Simulation summary

## SnSb₂Te₄ in R3̄m, no. 166, nanosheet, number of layers: 1
r2SCAN+rVV10 results
energy of formation: -0.1 eV/atom

## In₃AlO₆ in R3, no. 146
GGA-PBE results
energy of formation: -1.9 eV/atom

## Li₈Se₃S in Pm3̄m, no. 221
GGA-PBEsol results
energy of formation: -1.3 eV/atom

## Sb₈Se₅S₇ in Pm, no. 6
r2SCAN+D3(BJ) results
remark: doubtful: it includes the strain energy of another functional's geometry
energy of formation: -0.3 eV/atom

## NiPtGe₂ in Pmc2₁, no. 26
GGA-PBEsol results
remark: doubtful: it includes the strain energy of another functional's geometry
energy of formation: -0.4 eV/atom

## BiSbSTe₂ in C2/m, no. 12
PBE+D3(BJ) results
energy of formation: -0.3 eV/atom

## WGeSi in Cmcm
PET-OMat-S (machine-learned potential) results
energy of formation: -0.1 eV/atom

## Sn₂Ge₄TeSe₅ in P1, no. 1
SevenNet-l3i5 (machine-learned potential) results
energy of formation: -0.3 eV/atom